Simulation summary

BaCu3Ti4O12 (Im-3) by r2SCAN+U => O 2p PDOS per atom integrated over occupied states 5.0, centroid of the occupied O 2p PDOS (E_VBM = 0) -2.59 eV
Ti3Rh2In3 (P-62m) by r2SCAN meta-GGA => In 5p PDOS per atom integrated over occupied states 2.4, EF-referenced center of mass of the occupied In 5p partial DOS -3.30 eV